Simulation summary

The etch step (*Ge)2(*GeH)GeH + CF2(g) → (*Ge)2GeH-CF2-*GeH (CF2 inserting into the Ge-Ge dimer bond) on Ge(100)-(2×1), with one H on each dimer atom (1.28 nm² cell) was studied in r2SCAN+rVV10, where its length of the new Ge-C bond in the product (shorter of two) equals 2.02 Å and its length of the new Ge-C bond in the product (longer of two) equals 2.02 Å.